Simulation summary

Within r²SCAN, YCu4 (I4/mmm) is found to have a unit-cell parameter a of 5.815 Å and a lattice constant c of 4.500 Å.
Experiment gives CeCo2Ge2 (I4/mmm) a = 4.071, c = 10.17 Å (CeAl2Ga2 type). CeCo2Ge2 (No. 139) was studied in GGA-PBEsol, where its unit-cell parameter a equals 4.006 Å, its lattice constant c equals 9.842 Å, its mass density equals 8.481 g/cm³, its ⟨dNN⟩ equals 2.477 Å and its minimum atomic pair distance r_min equals 2.318 Å.
The (110) surface of Ti3AlO (Cmcm) (11.6 Å film) was studied in r2SCAN+D3(BJ), where its mean density of states in a window of roughly ±0.2 eV centred on EF equals 0.764 states/eV per atom.
Within DFT-LDA, a neutral tellurium vacancy (V_Te) (site 1 of 6) in Sc2Te3 (No. 2) (simulation box of 40 atoms) (remark: doubtful) is found to have a total magnetization of the cell of 0.000 μ_B.